Simulation summary

With GGA-PBEsol, we obtain for ordered AlP0.2As0.8 (#119) (on the lattice of Ga5PAs4) (remark: doubtful) a mean electron mass of 0.32 m_e.

With GGA-PBE, we obtain for Ge-IV a lowest optical phonon at the zone centre (negative if imaginary) of 72.73 cm⁻¹.

Calculations on Zn2SSe (P3m1) with HSE06@PBE yield a computed smallest direct gap of 2.522 eV.

With HSE06@PBE, we obtain for SiGeN2O (#9) (-2% uniaxial strain along [100]) a computed smallest direct gap of 5.363 eV.

With r²SCAN, we obtain for MgGa2As2 (#166) a volume of 21.2 Å³/atom.

With r²SCAN, we obtain for CoNiPAs (#25) (at 4 GPa) a density of states within about 0.2 eV of the Fermi level of 0.550 states/eV per atom.

With GGA-PBEsol, we obtain for Pb3HfNb2O9 (#65) (at 6 GPa) a volume of 13.0 Å³/atom.

Calculations on Hg4S2SeTe (#156) (P3m1 order with 20% unlike pairs) with PBE0 yield a computed band gap of 0.21 eV.